Calculated properties

Calculations on PdTe2 (Pa-3) with MACE-MPA-0 (machine-learned potential) yield a formation energy of -0.34 eV/atom. In experiments on PdTe2 (P-3m1), the formation enthalpy is -75.75 kJ/mol, or -0.2617 eV/atom (298.15 K, solution calorimetry).
Calculations on In3PAsSb (Cm) with DFT (r2SCAN) yield a formation energy of -0.31 eV/atom.
Calculations on HZO (HfZrO4) (I4_1/a) with DFT (LDA) (remark: doubtful: it includes the strain energy of another functional's geometry) yield a formation energy of -3.95 eV/atom.
With PET-OMat-S (machine-learned potential), we obtain for Zr2CoNiSi4 (Pm) a formation energy of -0.54 eV/atom.
Calculations on a sheet of In5GaSe6 with DFT (PBE) yield a formation energy of -0.53 eV/atom.
With WC, we obtain for SnSi2Ge3C6 (Cm) (remark: doubtful: it includes the strain energy of another functional's geometry) a formation energy of 0.27 eV/atom.
With PBE+D3(BJ), we obtain for a sheet of 4Hb-tantalum diselenide (1 layer) a formation energy of -0.66 eV/atom.
With DFT (PBEsol), we obtain for CdSiAs2 (R3m) a formation energy of 0.08 eV/atom. In experiments on CdSiAs2 (I-42d), the formation enthalpy is -74.5 kJ/mol.
Calculations on Na2LiCu3Cl6 (P31m) with PET-OMat-S+D3(BJ) (machine-learned potential) yield a formation energy of -1.22 eV/atom.
Calculations on Ga4AlAs5 (I-4) with DFT (PBE) (remark: doubtful: it includes the strain energy of another functional's geometry) yield a formation energy of -0.38 eV/atom.
Calculations on 4H-silicon carbide with PBE+D3 (remark: doubtful: it includes the strain energy of another functional's geometry) yield a formation energy of -0.26 eV/atom. Experimentally, it has a formation enthalpy of -66.6 kJ/mol (4H).
Calculations on Na4AgCl3Br2 (Immm) with PET-MAD-S 1.6 (machine-learned potential) yield a formation energy of -1.73 eV/atom.
With MACE-MPA-0 (machine-learned potential), we obtain for ScInO3 (R3c) a formation energy of -2.68 eV/atom.
Calculations on Hf4CN3 (Pm-3m) with PET-MAD-S 1.6 (machine-learned potential) yield a formation energy of -1.76 eV/atom.
Calculations on InGaS3 (C2/m) with r²SCAN+rVV10 (remark: doubtful: it includes the strain energy of another functional's geometry) yield a formation energy of -0.83 eV/atom.
Calculations on Ru2PtNi (P4mm) with DFT (r2SCAN) (remark: doubtful: it includes the strain energy of another functional's geometry) yield a formation energy of 0.04 eV/atom.
Calculations on Cd2Zn2Se3S (Fmm2) with PW91 (remark: doubtful: it includes the strain energy of another functional's geometry) yield a formation energy of -0.68 eV/atom.
With DFT (PBEsol), we obtain for a sheet of In4Ga2SeS5 (remark: doubtful: it includes the strain energy of another functional's geometry) a formation energy of -0.53 eV/atom.
With RPBE, we obtain for TiTaGeSi3 (C2) (remark: doubtful: it includes the strain energy of another functional's geometry) a formation energy of -0.41 eV/atom.
With DFT (PBE), we obtain for HfMoN2 (P-6m2) (remark: doubtful: it includes the strain energy of another functional's geometry) a formation energy of -0.87 eV/atom.
With rVV10, we obtain for BAlAsSb (Cm) (remark: doubtful: it includes the strain energy of another functional's geometry) a formation energy of 0.21 eV/atom.
With DFT (LDA), we obtain for ZrCoNiSi2 (I-4m2) (remark: doubtful: it includes the strain energy of another functional's geometry) a formation energy of -0.84 eV/atom.
With MACE-MPA-0 (machine-learned potential), we obtain for GeTiO4 (Pmmm) a formation energy of -2.47 eV/atom.
Calculations on In2Al5GaAs5N3 (Pm) with DFT (PBEsol) yield a formation energy of -0.38 eV/atom.